DFT results

[r²SCAN] BaCaAu2In [I-4m2]: absorptive part of the interband relative permittivity at 3 eV = 6.8, absorptive part of the interband relative permittivity at 5 eV = 5.1
[r²SCAN] intermetallic Sc₂Ga₃ [Fdd2]: absorptive part of the interband relative permittivity at 0.5 eV = 69, absorptive part of the interband relative permittivity at 0.75 eV = 42, absorptive part of the interband relative permittivity at 1 eV = 35, absorptive part of the interband relative permittivity at 1.25 eV = 32, absorptive part of the interband relative permittivity at 1.5 eV = 31, absorptive part of the interband relative permittivity at 2 eV = 20
[r²SCAN] intermetallic Y₂Pt₃AuAl₄ [P-4m2]: absorptive part of the interband relative permittivity at 3 eV = 5.0, absorptive part of the interband relative permittivity at 5 eV = 7.5
[r²SCAN] GaAl8 [I4/mmm]: absorptive part of the interband relative permittivity at 0.5 eV = 142, absorptive part of the interband relative permittivity at 0.75 eV = 83, absorptive part of the interband relative permittivity at 1 eV = 38, absorptive part of the interband relative permittivity at 1.25 eV = 22, absorptive part of the interband relative permittivity at 1.5 eV = 26, absorptive part of the interband relative permittivity at 2 eV = 32